Task: estimate the r²SCAN + transition-state theory with r²SCAN vibrations result for orthorhombic TiSi₂ (space group Cmcm, orthorhombic) (stoichiometric crystal) (remark: this method missed its lab check on diffusion in compounds; leaves out a mechanism that could be faster; a lower path may exist).
Answer: Arrhenius activation energy of the b-axis net-transport diffusion coefficient (not the tracer one) of Ti at 300 °C 5.12 eV, log₁₀(Db / cm² s⁻¹) for net Ti transport at 100 °C (non-tracer) -67.0, log₁₀(Db / cm² s⁻¹) for net Ti transport at 300 °C (non-tracer) -42.9, log₁₀(Db / cm² s⁻¹) for net Ti transport at 400 °C (non-tracer) -36.2, D0 of Ti for net transport (not tracer), ∥ b 100 cm²/s and activation volume of the non-tracer, net-transport diffusivity of Ti in the [010] direction 1.78 atomic volumes

Q: What does PBEsol + transition-state theory with r²SCAN vibrations give for orthorhombic TiSi (space group Pnma, orthorhombic) (0.2 at.% excess Si) (remark: the same calculation in r2SCAN missed its lab check on diffusion in compounds; leaves out a mechanism that could be faster; a lower path may exist)?
A: The activation energy for net-transport (non-tracer) diffusion of Ti along the c axis at 300 °C is 3.38 eV, the lg D of Ti parallel to c at 100 °C, mass-transport diffusivity rather than tracer diffusivity, D in cm² s⁻¹ is -50.2, the lg D of Ti parallel to c at 300 °C, mass-transport diffusivity rather than tracer diffusivity, D in cm² s⁻¹ is -34.3 and the lg D of Ti parallel to c at 400 °C, mass-transport diffusivity rather than tracer diffusivity, D in cm² s⁻¹ is -29.9.